First-principles data

Calculations on the (100) surface of Ag3Ga2Te5 (space group Imm2) (slab: large) with BEEF-vdW, on RPBE's structures yield a BEEF-vdW-computed energy of adsorption for COOH of -0.17 eV, a BEEF-vdW-computed energy of adsorption for HCOO of -0.03 eV and an E_ads(COOH) − E_ads(HCOO) (BEEF-vdW) of -0.14 eV.